{"formula": "α-cristobalite SiO2(101) with 4.9 single silanols per nm²", "case": "band of the C-H stretch of CH2 bonded to C and N (the higher in wavenumber of 2 such; one mode per cell) at the reacting site after the step O-H* + SiMe3(NEt2) → O-SiMe2(NEt2)* + CH4, 1.6 nm² cell", "xc": "rev-vdW-DF2", "remark": "not checked against measurements; the product may have lower forms", "out-of-plane IR intensity per cell [km/mol]": 1.5}
{"formula": "Si(001)-2×1 surface without adsorbates", "case": "band of the scissor of SiH2 bonded to Cl and Si (one mode per cell) at the reacting site after the step SiH3Cl(g) → SiH2Cl* + H* (at the two atoms of one dimer (bare Si and bare Si)), computational cell 2.4 nm² in area", "xc": "r2SCAN+rVV10", "remark": "not checked against measurements; the product may have lower forms", "out-of-plane IR intensity per cell [km/mol]": 21}
{"formula": "β-Si3N4(0001) with 6.0 NH2 and 6.0 NH per nm²", "case": "band of the skeletal bend at CH bonded to two C (mixed with the C-C stretch of CH bonded to two C; the highest in wavenumber of 3 such; 2 modes per cell) at the reacting site after the step N-H* + SiPh(OMe)3 → N-SiPh(OMe)2* + MeOH, 1.5 nm² cell", "xc": "rev-vdW-DF2", "remark": "not checked against measurements; the product may have lower forms", "out-of-plane IR intensity per cell [km/mol]": 0.9}